Li8HfO6 (R-3)
functional: WC
calculated smallest valence-to-conduction band gap at the same k-point: 5.617 eV

ordered ZnS₀.₅Te₀.₅ (#160), +0.8% biaxial strain in the (0001) plane
functional: DFT-PBEsol
cell parameter a: 4.079 Å
lattice constant c: 19.76 Å
D_calc: 5.081 g cm⁻³
mean NN distance: 2.407 Å
minimum first-shell distance around Zn: 2.311 Å
first-shell Zn bond distance (max.): 2.623 Å

RuNb2N3 (I4/mmm)
functional: MACE-MPA-0 (machine-learned potential)
remark: doubtful: it relaxed to a cell whose proportions differ from the given one's by over 8%; without LO-TO splitting
highest optical phonon frequency at Γ: 465 1/cm

ordered Mg₀.₅Zn₀.₅O (#166)
functional: PBEsol+U+D4
energy relative to the P-3m1 ordering: -3.175 meV atom⁻¹

Fe2Co2Ni (R3m)
functional: DFT-PBEsol
net magnetization: 1.7 Bohr magnetons per atom

Cs1 I6 Rb1 Sn1 (#216)
functional: optB88-vdW
remark: doubtful
longitudinal acoustic velocity (polycrystalline average): 2.162 km/s
transverse elastic wave velocity in the polycrystal: 0.949 km/s
Debye temperature from elastic constants: 90.69 K

wurtzite CuI, +1.6% uniaxial strain along [0001], other dimensions held
functional: DFT (LDA)
E_strained − E_unstrained: 1.804 meV atom⁻¹
uniaxial stress (tension positive): 1.352 GPa

Al2 As1 Bi1 (#115), on the lattice of Al2AsSb
functional: DFT-r2SCAN
bulk elastic modulus: 69 GPa

Mo1 Te2, atomically thin sheet
functional: MS2
VBM depth below vacuum: 5.0 eV

Cd1 Mn1 Te2 (#8), +1.5% uniaxial strain along [100]
functional: DFT-PBEsol
first-shell Mn bond distance (max.): 2.704 Å
average transverse strain: -0.512 %

ordered Hg₀.₂Zn₀.₈Se₀.₈Te₀.₂ (#44), +1.2% biaxial strain in the (001) plane
functional: DFT-r2SCAN
average electron effective mass: 0.08 m_0

Al1 Na1 Te2 (#38)
functional: SevenNet-0 (machine-learned potential)
remark: doubtful: it includes the strain energy of another functional's geometry
formation energy: -0.5 eV/atom